Simulation summary

Formula; System; Functional; Remark; Quadrupole coupling C_Q of ²H [MHz]; Field-gradient asymmetry η
a-InGaZnO (In:Ga:Zn = 3:2:1); "H atom (neighbours Ga at 1.52 Å (which has 3 O); nearest O at 2.60 and 2.65 Å) at an O vacancy holding one H (charge -1; as H on metal; the missing O was bonded to 1 In, 1 Ga and 1 Zn; nearest metals In at 1.7 Å, Ga at 1.8 Å, Ga at 2.7 Å, Ga at 3.1 Å and In at 3.7 Å)"; r2SCAN meta-GGA; "such values missed their lab check, which had only other elements; a learned potential made the glass; metals trap two of the electrons, and in HSE06 such forms are almost never as stable as charge +1; includes a lasting rearrangement of the glass"; 0.086; 0.02
a-In-Ga-O (cation ratio In:Ga = 1:5); "H atom (of a hydroxyl; nearest O at 0.980 and 1.88 Å; its O has Ga at 1.82 Å (which has 4 O), Ga at 2.05 Å (6 O)) at interstitial H (charge -1; as a hydroxyl; nearest metals Ga at 2.3 Å, Ga at 2.6 Å, In at 2.7 Å, Ga at 2.8 Å and Ga at 3.1 Å)"; r2SCAN meta-GGA; "such values missed their lab check, which had only other elements; a learned potential made the glass; metals trap two of the electrons, and in HSE06 such forms are almost never as stable as charge +1"; 0.248; 0.04
a-InGaZnO (In:Ga:Zn = 2:1:1); "H atom (neighbours Ga at 1.57 Å (which has 3 O), Ga at 2.02 Å (4 O); nearest O at 2.52 and 2.52 Å) at an O vacancy holding one H (charge -1; as H on metal; the missing O was bonded to 1 In and 2 Ga; nearest metals Ga at 1.9 Å, Ga at 2.0 Å, In at 2.3 Å, In at 3.0 Å and Zn at 3.5 Å)"; HSE06 on r2SCAN geometries; "such values missed their lab check, which had only other elements; a learned potential made the glass; it may ionize in a larger cell; metals trap two of the electrons, and in HSE06 such forms are almost never as stable as charge +1"; 0.087; 0.12
a-In-Ga-O (cation ratio In:Ga = 2:1); "H atom (neighbours Ga at 1.53 Å (which has 3 O), In at 2.29 Å (6 O); nearest O at 2.57 and 2.59 Å; H at 2.00 Å) at an O vacancy holding two H (charge 0; as two H on metals; the missing O was bonded to 1 In and 2 Ga; nearest metals Ga at 2.0 Å, Ga at 2.1 Å, In at 2.4 Å, In at 2.9 Å and Ga at 3.6 Å)"; r2SCAN meta-GGA; "such values missed their lab check, which had only other elements; a learned potential made the glass"; 0.089; 0.23
amorphous In-Ga-Zn oxide (In:Ga:Zn = 2:1:2); "H atom (of a hydroxyl; nearest O at 1.004 and 1.64 Å; its O has Ga at 1.96 Å (which has 5 O), In at 2.26 Å (6 O), In at 2.26 Å (6 O)) at interstitial H (charge +1; as a hydroxyl; nearest metals Ga at 2.5 Å, Ga at 2.5 Å, Zn at 2.6 Å, In at 2.7 Å and In at 2.7 Å)"; r2SCAN meta-GGA; "such values missed their lab check, which had only other elements; a learned potential made the glass; includes a lasting rearrangement of the glass"; 0.183; 0.04
a-In-Ga-O (cation ratio In:Ga = 1:2); "H atom (of a hydroxyl; nearest O at 1.000 and 1.59 Å; its O has Ga at 2.08 Å (which has 5 O), Ga at 2.13 Å (5 O), In at 2.20 Å (6 O)) at interstitial H (charge +1; as a hydroxyl; nearest metals In at 2.5 Å, In at 2.5 Å, In at 2.7 Å, Ga at 2.7 Å and Ga at 2.7 Å)"; LAK on r2SCAN geometries; "such values missed their lab check, which had only other elements; a learned potential made the glass"; 0.185; 0.06
a-Ga-Zn-O (cation ratio Ga:Zn = 1:1); "H atom (neighbours Ga at 1.66 Å (which has 3 O), Zn at 1.71 Å (2 O); nearest O at 2.83 and 2.92 Å) at an O vacancy holding one H (charge +1; as H on metal; the missing O was bonded to 2 Ga and 1 Zn; nearest metals Ga at 1.8 Å, Zn at 2.0 Å, Ga at 2.8 Å, Ga at 3.5 Å and Ga at 3.6 Å)"; r2SCAN meta-GGA; "such values missed their lab check, which had only other elements; a learned potential made the glass"; 0.083; 0.17
a-InGaZnO (In:Ga:Zn = 3:1:2); "H atom (neighbours In at 1.81 Å (which has 5 O); nearest O at 2.69 and 2.72 Å) at an O vacancy with one H 2.1 Å away (charge -1; as H on metal; the missing O was bonded to 3 In; the metals nearest to the vacant site are In at 1.8 Å, In at 2.1 Å, In at 2.5 Å, In at 3.7 Å and In at 3.7 Å)"; LAK on r2SCAN geometries; "such values missed their lab check, which had only other elements; a learned potential made the glass; the structure isn't a minimum in HSE06; it may ionize in a larger cell; metals trap two of the electrons, and in HSE06 such forms are almost never as stable as charge +1"; 0.045; 0.24
amorphous In-Ga-Zn oxide (In:Ga:Zn = 5:1:6); "H atom (neighbours In at 1.79 Å (which has 4 O); nearest O at 2.47 and 2.52 Å) at an O vacancy with one H 2.7 Å away (charge -1; as H on metal; the missing O was bonded to 2 In and 2 Zn; the metals nearest to the vacant site are In at 1.7 Å, Zn at 1.9 Å, In at 2.0 Å, Zn at 2.7 Å and Ga at 3.6 Å)"; r2SCAN meta-GGA; "such values missed their lab check, which had only other elements; a learned potential made the glass; it may ionize in a larger cell; metals trap two of the electrons, and in HSE06 such forms are almost never as stable as charge +1"; 0.043; 0.15
a-InGaZnO (In:Ga:Zn = 2:3:1); "H atom (of a hydroxyl; nearest O at 1.032 and 1.50 Å; its O has Ga at 1.87 Å (which has 4 O), In at 2.26 Å (5 O), In at 2.45 Å (5 O)) at interstitial H (charge -1; as a hydroxyl; nearest metals Ga at 2.3 Å, Ga at 2.4 Å, In at 2.7 Å, In at 2.8 Å and In at 3.0 Å)"; LAK on r2SCAN geometries; "such values missed their lab check, which had only other elements; a learned potential made the glass; metals trap two of the electrons, and in HSE06 such forms are almost never as stable as charge +1; includes a lasting rearrangement of the glass"; 0.124; 0.08
amorphous In-Ga-Zn oxide (In:Ga:Zn = 2:1:3); "H atom (neighbours Zn at 1.81 Å (which has 3 O), In at 1.88 Å (3 O); nearest O at 2.78 and 2.86 Å) at an O vacancy holding one H (charge +1; as H on metal; the missing O was bonded to 2 In and 2 Zn; nearest metals Zn at 2.0 Å, In at 2.1 Å, In at 2.4 Å, Zn at 2.5 Å and Zn at 3.5 Å)"; r2SCAN meta-GGA; "such values missed their lab check, which had only other elements; a learned potential made the glass"; 0.036; 0.73
a-InGaZnO (In:Ga:Zn = 1:4:1); "H atom (neighbours Ga at 1.59 Å (which has 4 O); nearest O at 2.52 and 2.62 Å) at an O vacancy holding one H (charge +1; as H on metal; the missing O was bonded to 1 In and 2 Ga; nearest metals Ga at 2.0 Å, In at 2.1 Å, Ga at 2.2 Å, Ga at 3.1 Å and In at 3.6 Å)"; r2SCAN meta-GGA; "such values missed their lab check, which had only other elements; a learned potential made the glass"; 0.071; 0.08
a-InGaZnO (In:Ga:Zn = 1:2:1); "H atom (neighbours Ga at 1.57 Å (which has 3 O); nearest O at 2.70 and 2.73 Å) at an O vacancy holding two H (charge +2; as one H on metal and a hydroxyl; the missing O was bonded to 2 Ga and 1 Zn; nearest metals Ga at 1.6 Å, Zn at 2.7 Å, Ga at 2.8 Å, Ga at 2.8 Å and Ga at 3.1 Å)"; LAK on r2SCAN geometries; "such values missed their lab check, which had only other elements; a learned potential made the glass"; 0.072; 0.07
a-In-Zn-O (cation ratio In:Zn = 2:1); "H atom (neighbours In at 1.81 Å (which has 4 O), In at 2.16 Å (5 O); nearest O at 2.44 and 2.71 Å) at an O vacancy holding two H (charge 0; as two H on metals; the missing O was bonded to 4 In; nearest metals In at 2.1 Å, In at 2.3 Å, In at 2.4 Å, In at 2.8 Å and Zn at 3.7 Å)"; r2SCAN meta-GGA; "such values missed their lab check, which had only other elements; a learned potential made the glass"; 0.055; 0.19
a-Ga-Zn-O (cation ratio Ga:Zn = 1:2); "H atom (neighbours Ga at 1.58 Å (which has 3 O), Zn at 1.90 Å (3 O); nearest O at 2.54 and 2.71 Å) at an O vacancy holding one H (charge +1; as H on metal; the missing O was bonded to 1 Ga and 2 Zn; nearest metals Ga at 1.7 Å, Zn at 2.0 Å, Zn at 2.1 Å, Ga at 3.0 Å and Zn at 3.4 Å)"; HSE06 on r2SCAN geometries; "such values missed their lab check, which had only other elements; a learned potential made the glass"; 0.081; 0.31
a-InGaZnO (In:Ga:Zn = 10:1:1); "H atom (neighbours Zn at 1.78 Å (which has 5 O), In at 1.92 Å (6 O); nearest O at 2.50 and 2.57 Å) at interstitial H (charge -1; as H on metal; nearest metals Zn at 1.8 Å, In at 1.9 Å, In at 2.9 Å, In at 3.3 Å and In at 3.4 Å)"; LAK on r2SCAN geometries; "such values missed their lab check, which had only other elements; a learned potential made the glass; the structure isn't a minimum in HSE06; usually not the lowest form at this charge"; 0.039; 0.55
a-In-Zn-O (cation ratio In:Zn = 1:5); "H atom (neighbours Zn at 1.71 Å (which has 4 O), In at 1.90 Å (4 O); nearest O at 2.39 and 2.54 Å) at interstitial H (charge -1; as H on metal; nearest metals Zn at 1.7 Å, In at 1.9 Å, In at 2.8 Å, Zn at 2.8 Å and Zn at 2.9 Å)"; r2SCAN meta-GGA; "such values missed their lab check, which had only other elements; a learned potential made the glass; usually not the lowest form at this charge"; 0.057; 0.23
a-In-Ga-O (cation ratio In:Ga = 1:1); "H atom (neighbours In at 1.90 Å (which has 4 O), In at 1.94 Å (4 O); nearest O at 2.52 and 2.60 Å) at an O vacancy holding two H (charge 0; as two H on metals; the missing O was bonded to 3 In and 1 Ga; nearest metals In at 1.9 Å, In at 2.1 Å, Ga at 2.4 Å, In at 2.5 Å and In at 3.9 Å)"; LAK on r2SCAN geometries; "such values missed their lab check, which had only other elements; a learned potential made the glass"; 0.049; 0.24
a-In-Zn-O (cation ratio In:Zn = 1:3); "H atom (neighbours Zn at 1.88 Å (which has 4 O), Zn at 1.90 Å (3 O), Zn at 1.97 Å (4 O); nearest O at 2.92 and 2.95 Å) at an O vacancy holding one H (charge +1; as H on metal; the missing O was bonded to 4 Zn; nearest metals Zn at 1.9 Å, Zn at 2.0 Å, Zn at 2.0 Å, Zn at 3.0 Å and Zn at 3.5 Å)"; LAK on r2SCAN geometries; "such values missed their lab check, which had only other elements; a learned potential made the glass"; -0.029; 0.66
a-InGaZnO (In:Ga:Zn = 4:2:3); "H atom (neighbours Zn at 1.64 Å (which has 3 O), In at 2.03 Å (4 O); nearest O at 2.68 and 2.77 Å) at an O vacancy holding one H (charge -1; as H on metal; the missing O was bonded to 2 In and 2 Zn; nearest metals In at 1.7 Å, In at 2.1 Å, Zn at 2.3 Å, Zn at 2.3 Å and In at 3.2 Å)"; r2SCAN meta-GGA; "such values missed their lab check, which had only other elements; a learned potential made the glass; metals trap two of the electrons, and in HSE06 such forms are almost never as stable as charge +1"; 0.064; 0.14
a-In-Zn-O (cation ratio In:Zn = 1:2); "H atom (of a hydroxyl; nearest O at 0.993 and 2.55 Å; its O has Zn at 1.96 Å (which has 4 O), Zn at 2.00 Å (5 O), In at 2.20 Å (6 O); H at 1.54 Å) at two interstitial H from a split H2 (charge 0; as one H on metal and a hydroxyl; the metals nearest to either H are Zn at 1.6 Å, Zn at 2.4 Å, Zn at 2.4 Å, Zn at 2.5 Å and In at 2.6 Å)"; r2SCAN meta-GGA; "such values missed their lab check, which had only other elements; a learned potential made the glass"; 0.211; 0.06
amorphous In-Ga-Zn oxide (In:Ga:Zn = 1:1:4); "H atom (neighbours Zn at 1.58 Å (which has 3 O), Zn at 1.70 Å (4 O); nearest O at 2.24 and 2.53 Å) at an O vacancy with one H 4.2 Å away (charge -1; as H on metal; the missing O was bonded to 4 Zn; the metals nearest to the vacant site are Zn at 1.5 Å, Zn at 1.7 Å, In at 2.1 Å, Zn at 2.7 Å and Zn at 3.3 Å)"; HSE06 on r2SCAN geometries; "such values missed their lab check, which had only other elements; a learned potential made the glass; it may ionize in a larger cell; metals trap two of the electrons, and in HSE06 such forms are almost never as stable as charge +1"; 0.069; 0.55
a-InGaZnO (In:Ga:Zn = 1:3:6); "H atom (neighbours Zn at 1.73 Å (which has 3 O), In at 1.88 Å (5 O); nearest O at 2.55 and 2.67 Å) at an O vacancy with one H 2.3 Å away (charge -1; as H on metal; the missing O was bonded to 1 Ga and 3 Zn; the metals nearest to the vacant site are Ga at 1.5 Å, Zn at 1.7 Å, Zn at 1.7 Å, Zn at 2.6 Å and In at 3.4 Å)"; HSE06 on r2SCAN geometries; "such values missed their lab check, which had only other elements; a learned potential made the glass; metals trap two of the electrons, and in HSE06 such forms are almost never as stable as charge +1"; 0.065; 0.10